Relaxed structures from a DFT study of these cases:
- an O vacancy with added H near the interface of orthorhombic Hf0.5Zr0.5O2(100) on amorphous SiO2
- an O vacancy near the interface of orthorhombic Hf0.5Zr0.5O2(100) on amorphous SiO2

They can include metastable forms and reference structures, such as a clean host or a free molecule. Learned potentials proposed many of the starting structures, and made any amorphous part.

A periodic cell (HHf25O173Si37Zr25, charge +3), relaxed in r2SCAN:
261
Lattice="11.3069 0 0 0.0483 11.343 0 0 0 25.8547" pbc="T T T"
O 5.242 4.51 0.14
O 9.727 7.915 0.074
O 6.74 1.171 0.181
O 9.279 1.978 0.208
O 4.982 7.698 0.162
O 7.296 8.954 0.168
O 11.148 10.166 0.198
O 2.46 10.908 0.168
O 0.433 6.758 0.293
Hf 1.254 4.936 0.761
Hf 3.518 9.196 0.792
Zr 9.231 4.141 1.031
Hf 5.757 2.927 1.07
Zr 2.174 1.548 1.208
Zr 4.553 5.929 1.341
Hf 8.122 7.432 1.301
Zr 6.6 10.697 1.317
Hf 10.245 0.546 1.406
Zr 11.25 8.431 1.428
O 8.54 10.954 1.789
O 11.054 4.015 1.926
O 6.518 6.325 1.881
O 1.88 8.864 1.936
O 7.472 3.406 2.165
O 2.737 5.566 2.436
O 4.979 10.157 2.404
O 0.545 1.117 2.478
O 2.071 3.139 2.519
O 5.944 1.266 2.625
O 8.834 5.597 2.58
O 4.086 7.803 2.551
O 9.574 8.008 2.597
O 5.021 4.178 2.73
O 2.802 0.293 2.761
O 7.247 8.921 2.775
O 10.804 10.236 2.754
O 9.582 1.921 2.941
O 0.478 6.837 2.93
Zr 6.972 5.187 3.591
Zr 2.332 7.462 3.628
Zr 0.116 2.92 3.671
Zr 9.05 9.736 3.779
Zr 4.473 0.563 3.898
Hf 7.77 1.894 3.899
Hf 5.553 8.621 3.908
Hf 3.303 4.175 3.976
Hf 1.106 10.982 3.976
Hf 10.161 6.426 4.056
O 5.749 6.598 4.404
O 7.91 11.248 4.413
O 10.313 4.387 4.516
O 1.297 9.011 4.539
O 3.588 2.218 4.565
O 7.191 3.596 4.907
O 0.461 1.341 5.024
O 2.683 5.907 5.019
O 9.522 8.174 5.083
O 5.043 10.34 5.05
O 1.584 3.641 5.204
O 8.35 5.896 5.189
O 3.869 8.161 5.211
O 6.086 1.346 5.343
O 10.643 10.486 5.264
O 7.008 8.895 5.513
O 2.618 11.244 5.486
O 9.104 2.094 5.61
O 4.655 4.389 5.628
O 0.149 6.644 5.682
Zr 2.256 1.922 6.308
Zr 9.03 4.137 6.286
Zr 4.508 6.423 6.272
Zr 11.312 8.737 6.304
Zr 6.799 10.957 6.323
Hf 10.276 0.743 6.622
Hf 5.742 2.972 6.642
Hf 1.274 5.232 6.65
Hf 8.048 7.503 6.614
Hf 3.574 9.749 6.63
O 10.87 4.054 7.132
O 6.358 6.343 7.081
O 1.86 8.675 7.121
O 8.635 10.91 7.111
O 4.068 1.844 7.207
O 0.779 1.195 7.566
O 7.53 3.509 7.631
O 3.063 5.755 7.627
O 9.837 8.026 7.64
O 5.337 10.306 7.643
O 8.716 5.759 7.821
O 4.212 8.064 7.84
O 10.962 10.313 7.829
O 1.926 3.483 7.921
O 6.466 1.232 7.962
O 0.691 6.343 8.319
O 7.437 8.679 8.252
O 2.988 10.924 8.303
O 9.691 1.855 8.357
O 5.162 4.051 8.377
Zr 6.887 5.284 8.916
Zr 2.458 7.496 8.898
Zr 9.159 9.809 8.909
Zr 4.707 0.712 8.985
Zr 0.133 2.963 8.968
Hf 10.154 6.491 9.191
Hf 1.164 10.898 9.157
Hf 5.644 8.769 9.308
Hf 7.873 1.986 9.356
Hf 3.371 4.09 9.383
O 1.157 8.843 9.626
O 5.659 6.681 9.664
O 10.268 4.426 9.804
O 8.203 11.34 9.911
O 3.478 2.034 9.985
O 0.574 1.29 10.101
O 2.691 5.887 10.242
O 9.557 8.231 10.221
O 5.09 10.527 10.254
O 7.269 3.764 10.374
O 8.37 6.042 10.396
O 10.658 10.46 10.373
O 3.853 8.264 10.53
O 6.137 1.519 10.634
O 1.559 3.614 10.628
O 6.993 9.011 10.902
O 4.63 4.352 11.043
O 11.276 6.617 11.003
O 9.137 2.259 11.114
O 2.208 10.898 11.112
Zr 2.147 1.604 11.544
Zr 9.006 4.339 11.503
Zr 4.42 6.468 11.466
Zr 0.109 8.738 11.456
Hf 9.993 0.485 11.707
Zr 6.699 11.016 11.697
Hf 1.191 5.344 11.88
Hf 8.214 7.626 11.851
Hf 5.87 3.103 12.152
O 6.356 6.443 12.152
O 1.808 8.283 12.27
Hf 3.322 9.576 12.348
O 10.844 4.046 12.525
O 0.256 1.548 12.623
O 8.437 11.168 12.566
O 2.98 5.87 12.842
O 9.888 8.24 12.883
O 3.45 1.014 12.972
O 8.765 5.873 12.99
O 10.963 10.388 12.967
O 5.156 10.432 13.1
O 6.052 1.318 13.159
O 7.442 3.875 13.213
O 4.595 7.811 13.185
O 1.903 3.321 13.275
Si 0.284 2.942 13.434
O 7.263 8.373 13.506
O 4.523 3.475 13.603
Si 6.09 7.306 13.578
Si 4.769 0.538 13.821
O 0.78 5.907 13.798
Si 10.354 9.314 14.043
Si 7.82 5.208 14.162
O 2.69 9.912 14.198
Si 3.154 3.546 14.426
Si 2.264 6.173 14.352
O 6.506 6.097 14.621
O 0.329 8.753 14.828
O 11.122 2.728 14.906
O 2.875 4.931 15.194
O 2.55 7.49 15.212
Si 1.885 8.974 15.234
O 9.227 9.584 15.16
O 4.715 0.662 15.444
O 2.883 2.393 15.527
O 8.722 4.966 15.472
O 0.406 0.289 16.037
Si 11.149 1.786 16.219
Si 4.083 1.809 16.447
O 9.604 7.296 16.469
O 9.586 1.655 16.584
Si 9.289 8.887 16.64
O 5.113 3.055 16.669
Si 9.468 5.707 16.729
O 1.808 9.572 16.757
O 10.87 4.963 17.065
Si 0.566 10.508 17.23
O 0.663 2.617 17.334
O 7.855 9.044 17.406
O 10.493 9.651 17.436
O 7.54 2.892 17.553
Si 6.075 3.409 17.922
O 3.61 1.365 17.951
Si 8.857 2.085 17.951
Si 11.198 3.785 18.147
O 8.662 5.426 18.084
O 6.13 4.987 18.313
O 0.751 0.013 18.605
O 8.484 0.725 18.716
O 9.878 3.049 18.778
Si 7.243 8.775 18.89
Si 7.423 5.672 19.052
O 5.63 8.922 19.145
O 5.566 2.53 19.194
O 0.825 4.308 19.337
O 7.467 7.245 19.32
Si 4.211 1.683 19.449
O 1.602 6.799 19.806
O 8.022 9.766 19.904
O 0.895 9.356 20.108
Si 0.487 10.907 20.132
Si 8.707 11.212 20.059
O 4.527 0.281 20.174
O 7.586 4.939 20.494
Si 1.27 5.348 20.453
O 10.241 11.065 20.495
O 3.378 2.484 20.625
O 3.346 8.616 20.582
Si 4.957 8.63 20.598
Si 1.797 8.164 20.657
O 7.92 0.724 21.204
O 5.122 4.327 21.229
O 1.246 0.428 21.261
O 2.569 4.843 21.268
O 5.47 7.255 21.304
Si 3.678 3.752 21.615
O 0.131 5.561 21.601
O 5.489 9.765 21.64
Si 6.644 4.487 21.709
Si 4.812 11.212 21.724
O 1.202 7.897 22.16
O 7.212 3.101 22.322
Si 7.207 1.488 22.377
O 5.684 0.955 22.518
O 3.445 11.021 22.548
Si 1.936 0.314 22.714
Si 0.459 6.594 22.801
O 6.581 5.572 22.944
Si 5.601 6.879 22.866
O 3.749 3.508 23.263
O 4.135 6.634 23.498
O 2.149 1.639 23.635
O 8.067 1.176 23.74
O 10.434 6.788 23.695
O 6.278 8.094 23.727
O 1.034 10.744 23.687
O 1.609 6.053 23.816
Si 3.041 2.707 24.479
Si 2.864 6.838 24.478
H 7.158 4.043 24.591
O 2.665 8.358 25.022
Si 7.944 1.827 25.172
Si 5.939 8.696 25.159
O 7.47 3.43 25.283
Si 10.243 6.416 25.27
Si 1.001 10.981 25.267
O 1.977 3.411 25.528
O 10.72 4.763 25.475
O 5.215 10.123 25.534
O 0.518 1.135 25.836
O 3.955 2.058 25.771
O 8.66 5.843 25.832
O 2.984 5.939 25.844

A periodic cell (HHf25O173Si37Zr25, charge +2, net moment 1 μB), relaxed in r2SCAN:
261
Lattice="11.3069 0 0 0.0483 11.343 0 0 0 25.8547" pbc="T T T"
O 0.678 1.1 0
O 2.988 5.947 0.013
O 5.055 7.608 0.14
O 9.787 7.911 0.096
O 6.745 1.066 0.228
O 7.345 8.88 0.154
O 11.26 10.127 0.2
O 2.568 10.822 0.249
O 9.358 1.888 0.252
O 0.485 6.733 0.285
O 4.895 4.11 0.365
Hf 1.264 4.915 0.85
Hf 3.61 9.106 0.826
Zr 9.197 4.147 0.963
Zr 2.344 1.519 1.292
Hf 5.991 2.843 1.323
Zr 4.615 5.805 1.309
Hf 8.19 7.388 1.335
Zr 6.727 10.616 1.319
Hf 10.363 0.518 1.413
Zr 11.32 8.405 1.425
O 6.587 6.187 1.824
O 8.681 10.819 1.784
O 11.036 3.902 1.909
O 1.959 8.735 1.93
O 7.655 3.379 2.429
O 5.081 10.148 2.392
O 0.677 1.096 2.485
O 2.097 3.161 2.535
O 2.87 5.522 2.468
O 8.893 5.623 2.571
O 4.181 7.776 2.566
O 9.681 7.987 2.615
O 6.269 1.168 2.744
O 7.317 8.835 2.807
O 10.937 10.203 2.763
O 2.838 0.157 2.877
O 5.2 4.176 2.928
O 0.565 6.69 2.915
O 9.695 1.725 3.053
Zr 2.406 7.416 3.624
Zr 0.162 2.885 3.666
Zr 7.043 5.17 3.651
Zr 4.604 0.583 3.811
Zr 9.168 9.739 3.765
Hf 5.601 8.614 3.934
Hf 7.899 1.871 4.029
Hf 3.388 4.133 4.007
Hf 1.181 10.958 4.014
Hf 10.224 6.395 4.057
O 5.817 6.596 4.441
O 10.337 4.344 4.527
O 1.333 8.945 4.535
O 8.004 11.182 4.491
O 3.64 2.159 4.575
O 7.251 3.603 5.043
O 2.742 5.872 5.041
O 5.056 10.356 5.035
O 0.498 1.32 5.052
O 9.555 8.152 5.089
O 1.644 3.608 5.228
O 8.425 5.886 5.222
O 3.913 8.142 5.225
O 10.685 10.447 5.289
O 6.162 1.328 5.388
O 6.992 8.865 5.582
O 2.574 11.194 5.608
O 9.17 2.082 5.712
O 4.682 4.354 5.704
O 0.193 6.607 5.698
Zr 2.303 1.885 6.322
Zr 9.073 4.138 6.329
Zr 4.556 6.402 6.287
Zr 0.053 8.698 6.306
Zr 6.844 10.922 6.339
Hf 8.089 7.487 6.623
Hf 3.615 9.731 6.635
Hf 10.341 0.702 6.653
Hf 5.808 2.949 6.681
Hf 1.329 5.196 6.66
O 6.406 6.304 7.107
O 1.905 8.636 7.136
O 4.113 1.815 7.233
O 10.923 4.035 7.161
O 8.673 10.893 7.162
O 0.825 1.175 7.602
O 7.592 3.482 7.708
O 3.108 5.729 7.655
O 9.876 8.006 7.654
O 5.373 10.283 7.659
O 8.755 5.743 7.846
O 11.014 10.279 7.844
O 1.97 3.458 7.946
O 4.256 8.035 7.854
O 6.508 1.205 8.003
O 0.728 6.318 8.335
O 7.478 8.652 8.287
O 9.743 1.815 8.41
O 5.209 4.023 8.422
O 3.036 10.88 8.35
Zr 6.92 5.27 8.94
Zr 2.492 7.475 8.902
Zr 9.203 9.789 8.92
Zr 4.736 0.693 9.001
Zr 0.166 2.942 8.983
Hf 10.194 6.47 9.202
Hf 1.205 10.873 9.172
Hf 5.675 8.752 9.313
Hf 7.911 1.974 9.378
Hf 3.405 4.073 9.389
O 1.186 8.812 9.644
O 5.68 6.663 9.684
O 10.289 4.405 9.824
O 3.511 2.017 10.013
O 8.266 11.325 9.967
O 0.609 1.265 10.12
O 9.587 8.206 10.238
O 2.713 5.867 10.259
O 5.126 10.506 10.273
O 7.284 3.749 10.413
O 8.394 6.027 10.411
O 10.696 10.431 10.381
O 3.876 8.249 10.542
O 1.583 3.592 10.649
O 6.171 1.498 10.654
O 7.019 8.996 10.924
O 11.298 6.593 11.024
O 4.65 4.343 11.065
O 2.232 10.874 11.127
O 9.152 2.249 11.151
Zr 9.023 4.326 11.518
Zr 4.435 6.451 11.476
Zr 0.134 8.715 11.467
Zr 2.159 1.589 11.553
Hf 9.991 0.458 11.699
Zr 6.73 10.998 11.712
Hf 1.211 5.315 11.888
Hf 8.23 7.61 11.857
Hf 5.883 3.082 12.151
O 6.371 6.434 12.163
O 1.834 8.258 12.285
Hf 3.345 9.558 12.341
O 10.852 4.034 12.533
O 0.257 1.524 12.627
O 8.458 11.149 12.606
O 2.997 5.84 12.86
O 9.894 8.227 12.891
O 3.461 0.986 12.978
O 8.768 5.859 13.005
O 10.982 10.371 12.963
O 5.175 10.409 13.109
O 6.069 1.3 13.17
O 7.437 3.86 13.234
O 4.603 7.796 13.195
O 1.879 3.301 13.297
Si 0.261 2.912 13.44
O 7.278 8.356 13.526
O 4.509 3.44 13.598
Si 6.099 7.298 13.585
Si 4.784 0.517 13.815
O 0.789 5.888 13.807
Si 10.349 9.314 14.038
Si 7.807 5.199 14.164
O 2.699 9.892 14.194
Si 3.145 3.522 14.424
Si 2.272 6.147 14.36
O 6.493 6.084 14.629
O 0.319 8.739 14.827
O 11.009 2.693 14.886
O 9.214 9.62 15.141
O 2.876 4.902 15.208
O 2.549 7.469 15.217
Si 1.883 8.951 15.212
O 4.727 0.647 15.438
O 2.846 2.35 15.501
O 8.702 4.975 15.481
O 0.369 0.28 15.98
Si 11.068 1.754 16.204
Si 4.07 1.801 16.404
O 9.548 7.342 16.433
O 9.524 1.553 16.627
O 5.055 3.093 16.582
Si 9.236 8.93 16.625
Si 9.432 5.756 16.715
O 1.795 9.56 16.729
O 10.828 5.001 17.049
Si 0.548 10.497 17.168
O 0.573 2.617 17.302
O 7.498 2.994 17.4
O 7.806 9.114 17.405
O 10.459 9.674 17.41
Si 6.033 3.499 17.805
O 3.624 1.359 17.908
Si 8.741 2.129 17.913
Si 11.12 3.797 18.11
O 8.631 5.535 18.081
O 6.08 5.081 18.174
O 0.776 0.001 18.527
O 9.78 3.086 18.723
O 8.192 0.878 18.76
Si 7.133 8.867 18.878
Si 7.34 5.752 18.984
O 5.541 2.65 19.098
O 5.528 9.084 19.16
O 0.738 4.303 19.311
O 7.306 7.322 19.274
Si 4.202 1.789 19.379
O 1.394 6.864 19.672
O 7.914 9.848 19.901
O 0.623 9.324 20.04
Si 0.365 10.901 20.011
Si 8.566 11.312 20.045
O 4.58 0.462 20.204
O 10.138 11.21 20.29
O 3.272 2.622 20.437
O 7.502 4.976 20.389
Si 1.196 5.409 20.356
O 3.16 8.725 20.421
Si 1.633 8.203 20.552
Si 4.77 8.77 20.573
O 2.614 5.048 21.025
O 1.144 0.336 21.16
O 5.095 4.325 21.227
O 7.918 0.724 21.322
O 5.29 7.394 21.262
Si 3.588 3.862 21.457
O 0.144 5.544 21.592
Si 6.625 4.541 21.663
O 5.167 9.875 21.706
Si 4.695 0.074 21.767
O 1.157 7.91 22.087
O 7.239 3.172 22.241
Si 7.225 1.585 22.45
O 3.322 0.219 22.602
Si 1.73 0.484 22.633
O 5.707 1.027 22.604
O 6.592 5.71 22.791
Si 0.479 6.597 22.778
Si 5.563 6.959 22.794
O 3.439 3.569 23.067
O 1.505 1.955 23.283
O 4.164 6.609 23.514
O 10.472 6.789 23.694
O 6.258 8.165 23.658
O 1.147 10.783 23.714
O 8.065 1.343 23.821
O 1.653 6.078 23.765
Si 2.592 2.77 24.177
Si 2.893 6.829 24.493
H 3.974 0.962 24.617
O 2.727 8.359 25.011
O 3.552 1.71 25.064
Si 5.982 8.646 25.146
Si 7.943 1.882 25.308
Si 10.29 6.413 25.27
Si 1.136 10.947 25.31
O 1.985 3.445 25.53
O 10.756 4.761 25.493
O 5.262 10.064 25.545
O 7.466 3.394 25.668
O 8.702 5.867 25.797

A periodic cell (HHf25O173Si37Zr25, charge +2, net moment 1 μB), relaxed in r2SCAN:
261
Lattice="11.3069 0 0 0.0483 11.343 0 0 0 25.8547" pbc="T T T"
O 3.004 5.955 0.041
O 5.054 7.616 0.147
O 9.765 7.927 0.094
O 7.346 8.885 0.149
O 4.978 4.229 0.216
O 11.224 10.143 0.193
O 6.756 1.059 0.254
O 9.341 1.917 0.255
O 0.458 6.739 0.279
O 2.512 10.799 0.255
Hf 1.211 4.885 0.791
Hf 3.589 9.149 0.798
Zr 9.157 4.162 0.929
Zr 2.415 1.491 1.252
Hf 5.98 2.8 1.319
Hf 8.179 7.401 1.337
Zr 6.728 10.599 1.319
Hf 10.373 0.538 1.402
Zr 4.566 5.949 1.409
Zr 11.312 8.415 1.415
O 6.564 6.211 1.832
O 8.68 10.831 1.787
O 10.98 3.917 1.885
O 1.955 8.719 1.921
O 7.606 3.381 2.396
O 5.087 10.162 2.409
O 0.67 1.119 2.486
O 2.078 3.218 2.454
O 2.857 5.585 2.511
O 8.863 5.629 2.563
O 4.18 7.792 2.553
O 9.67 8 2.61
O 6.256 1.198 2.739
O 5.131 4.192 2.783
O 7.308 8.844 2.803
O 10.94 10.215 2.754
O 2.835 0.127 2.863
O 0.543 6.727 2.936
O 9.677 1.746 3.048
Zr 0.158 2.902 3.623
Zr 7.029 5.179 3.64
Zr 2.376 7.445 3.636
Zr 4.587 0.596 3.805
Zr 9.169 9.759 3.751
Hf 5.598 8.64 3.943
Hf 7.894 1.871 4.021
Hf 3.349 4.149 3.987
Hf 1.165 10.992 4.005
Hf 10.204 6.405 4.052
O 5.784 6.594 4.412
O 3.602 2.172 4.54
O 10.315 4.351 4.515
O 1.316 8.975 4.537
O 7.977 11.185 4.481
O 0.474 1.347 5.049
O 7.232 3.607 5.012
O 5.039 10.37 5.04
O 2.719 5.889 5.054
O 9.535 8.167 5.085
O 1.627 3.628 5.197
O 8.395 5.897 5.207
O 3.901 8.154 5.214
O 10.664 10.467 5.278
O 6.14 1.338 5.38
O 6.965 8.865 5.581
O 2.559 11.216 5.603
O 9.138 2.085 5.715
O 4.678 4.36 5.652
O 0.167 6.62 5.699
Zr 2.283 1.903 6.309
Zr 9.065 4.145 6.313
Zr 4.539 6.41 6.275
Zr 11.343 8.716 6.298
Zr 6.828 10.938 6.336
Hf 10.328 0.717 6.648
Hf 8.079 7.496 6.619
Hf 3.598 9.745 6.629
Hf 5.793 2.96 6.667
Hf 1.314 5.212 6.653
O 10.91 4.04 7.149
O 6.391 6.309 7.091
O 1.891 8.643 7.127
O 4.097 1.829 7.214
O 8.659 10.9 7.154
O 0.815 1.187 7.598
O 3.101 5.734 7.649
O 9.865 8.017 7.65
O 7.577 3.494 7.691
O 5.36 10.293 7.655
O 8.746 5.753 7.832
O 4.244 8.045 7.843
O 11.001 10.293 7.836
O 1.956 3.471 7.93
O 6.494 1.217 7.991
O 0.72 6.325 8.329
O 7.467 8.658 8.28
O 3.023 10.889 8.344
O 9.733 1.825 8.404
O 5.194 4.035 8.401
Zr 6.912 5.277 8.928
Zr 2.483 7.485 8.895
Zr 9.19 9.799 8.914
Zr 4.724 0.702 8.992
Zr 0.158 2.95 8.976
Hf 10.184 6.48 9.195
Hf 1.192 10.886 9.167
Hf 5.664 8.761 9.307
Hf 7.9 1.982 9.369
Hf 3.395 4.084 9.38
O 1.178 8.825 9.635
O 5.674 6.671 9.673
O 10.282 4.414 9.814
O 3.496 2.025 9.998
O 8.246 11.333 9.952
O 0.596 1.276 10.119
O 9.579 8.215 10.231
O 2.706 5.876 10.252
O 5.114 10.517 10.266
O 7.279 3.758 10.4
O 8.387 6.034 10.4
O 10.685 10.442 10.375
O 3.87 8.255 10.533
O 6.159 1.509 10.646
O 1.577 3.602 10.64
O 7.009 9.003 10.915
O 11.291 6.601 11.014
O 9.143 2.255 11.143
O 4.644 4.346 11.053
O 2.224 10.885 11.122
Zr 2.154 1.598 11.55
Zr 9.018 4.333 11.51
Zr 4.431 6.456 11.468
Zr 0.128 8.724 11.459
Hf 9.991 0.468 11.698
Zr 6.722 11.008 11.703
Hf 8.224 7.616 11.849
Hf 1.205 5.325 11.882
Hf 5.88 3.091 12.149
O 6.368 6.433 12.156
O 1.83 8.265 12.272
Hf 3.342 9.565 12.33
O 10.85 4.038 12.528
O 0.254 1.532 12.628
O 8.453 11.157 12.594
O 2.993 5.846 12.85
O 9.891 8.23 12.881
O 3.46 1 12.971
O 8.769 5.865 12.996
O 10.975 10.376 12.958
O 5.169 10.418 13.101
O 6.066 1.307 13.163
O 7.442 3.865 13.227
O 4.604 7.798 13.187
O 1.884 3.305 13.293
Si 0.264 2.922 13.441
O 7.274 8.359 13.516
O 4.513 3.453 13.596
Si 6.098 7.297 13.579
Si 4.781 0.525 13.812
O 0.788 5.893 13.801
Si 10.349 9.312 14.033
Si 7.817 5.201 14.163
O 2.697 9.899 14.181
Si 3.149 3.528 14.424
Si 2.272 6.153 14.352
O 6.502 6.087 14.625
O 0.323 8.74 14.814
O 11.029 2.707 14.893
O 9.214 9.604 15.139
O 2.877 4.91 15.202
O 2.554 7.476 15.204
Si 1.885 8.957 15.202
O 4.726 0.651 15.434
O 2.859 2.361 15.508
O 8.719 4.973 15.474
O 0.383 0.288 15.977
Si 11.089 1.764 16.209
Si 4.078 1.801 16.416
O 9.569 7.328 16.44
O 9.545 1.568 16.629
O 5.075 3.082 16.601
Si 9.251 8.915 16.623
Si 9.448 5.74 16.721
O 1.802 9.564 16.718
O 10.846 4.993 17.066
Si 0.557 10.502 17.164
O 0.599 2.619 17.31
O 7.516 2.974 17.434
O 7.821 9.089 17.404
O 10.471 9.671 17.398
Si 6.048 3.474 17.834
O 3.63 1.354 17.918
Si 8.771 2.119 17.931
Si 11.148 3.792 18.132
O 8.637 5.505 18.077
O 6.092 5.055 18.209
O 0.78 0.001 18.525
O 9.808 3.077 18.742
O 8.252 0.851 18.768
Si 7.155 8.836 18.878
Si 7.361 5.728 19.001
O 5.556 2.612 19.119
O 5.545 9.014 19.145
O 0.768 4.289 19.335
O 7.356 7.299 19.291
Si 4.226 1.735 19.4
O 1.535 6.796 19.733
O 7.91 9.833 19.901
O 0.705 9.276 19.966
Si 0.406 10.851 20.007
Si 8.606 11.275 20.051
O 4.605 0.38 20.173
O 10.17 11.105 20.296
O 7.525 4.96 20.412
Si 1.241 5.356 20.418
O 3.327 2.538 20.51
O 3.214 8.721 20.477
Si 1.694 8.177 20.564
Si 4.826 8.729 20.584
O 1.166 0.284 21.165
O 5.113 4.296 21.249
O 2.59 4.909 21.167
O 7.993 0.711 21.329
O 5.312 7.339 21.278
Si 3.635 3.765 21.55
O 0.143 5.564 21.603
Si 4.737 0.009 21.748
Si 6.646 4.509 21.677
O 5.295 9.832 21.686
O 1.152 7.935 22.086
O 7.276 3.148 22.256
Si 7.248 1.554 22.436
O 5.728 1.017 22.538
O 3.355 0.05 22.556
Si 1.796 0.411 22.629
O 6.602 5.664 22.829
Si 0.475 6.625 22.783
Si 5.578 6.919 22.812
O 3.591 3.467 23.171
O 1.635 1.882 23.283
O 4.188 6.55 23.55
O 10.46 6.822 23.688
O 6.259 8.136 23.671
O 1.138 10.749 23.708
O 8.055 1.295 23.828
O 1.648 6.114 23.776
Si 2.656 2.692 24.268
Si 2.902 6.822 24.505
O 2.75 8.358 24.998
H 4.965 4.247 25.104
Si 5.981 8.649 25.146
Si 7.935 1.867 25.298
O 1.824 3.59 25.35
Si 10.254 6.44 25.258
Si 1.1 10.964 25.292
O 3.49 1.812 25.358
O 10.685 4.786 25.474
O 7.416 3.376 25.629
O 5.267 10.062 25.557
O 0.653 1.114 25.846
O 8.649 5.896 25.781
